DFT results

According to LDA on r2SCAN+rVV10 geometries, nitrogen substituted on the oxygen site at the 180° domain wall on (010) in ferroelectric Pca2_1 Hf0.5Zr0.5O2 (with the tetragonal pattern kept and the polar layers in register, cations ordered in planes that alternate along c, at -2% biaxial strain across the polar axis, charge -1, defect at (0.25, 0.75, 0.25) of the non-polar parent's cell, 3-fold O site, one defect per 53 Å² of wall) (remark: not checked against measurements; uncorrected for its images' field, which can attract the wall) has a defect energy offset between the two domains, magnitude of 0.041 eV.
According to r2SCAN+rVV10, an La_Zr–V_O pair at the 180° domain wall lying in the (100) plane of the polar o-phase (Pca2₁) of ZrO2 (with the tetragonal pattern reversed and the polar layers in register, charge +1, defect at (0, 0, 0) and (-0.25, -0.25, 0.25) of the non-polar parent's cell, 3-fold O site, one defect per 51 Å² of wall) (remark: not checked against measurements; uncorrected for its images' field, which can attract the wall) has a defect energy offset between the two domains, magnitude of 0.004 eV.
At the HSE06 on r2SCAN+rVV10 geometries level, an Al_Zr–V_O pair at the 180° domain wall lying in the (010) plane of the polar o-phase (Pca2₁) of ZrO2 (with the tetragonal pattern reversed and the polar layers in register, which is locally Pbca, charge +1, defect at (0, 0, 0) and (-0.25, -0.25, -0.25) of the non-polar parent's cell, 3-fold O site, one defect per 54 Å² of wall) (remark: not checked against measurements; the defect partly reverses its neighbours; the defect changes its form as the wall passes; uncorrected for its images' field, which can attract the wall) shows a defect energy offset between the two domains, magnitude of 0.365 eV.
At the r2SCAN+rVV10 level, an Sr_Hf–V_O pair at the 180° domain wall lying in the (100) plane of the polar o-phase (Pca2₁) of Hf0.5Zr0.5O2 (with the tetragonal pattern reversed and the polar layers in register, cations ordered in planes that alternate along c, charge 0, defect at (0, 0, 0) and (0.25, -0.25, 0.25) of the non-polar parent's cell, 3-fold O site, one defect per 51 Å² of wall) (remark: not checked against measurements) shows a defect energy offset between the two domains, magnitude of 0.008 eV.
According to PBEsol on r2SCAN+rVV10 geometries, Mg in place of Hf at the 180° domain wall on (100) in polar orthorhombic (Pca21) Hf0.5Zr0.5O2 (with the tetragonal pattern reversed and the polar layers in register, cations ordered in planes that alternate along c, charge -2, defect at (0, 0, 0) of the non-polar parent's cell, one defect per 51 Å² of wall) (remark: not checked against measurements; uncorrected for its images' field, which can attract the wall) has a defect energy offset between the two domains, magnitude of 0.009 eV.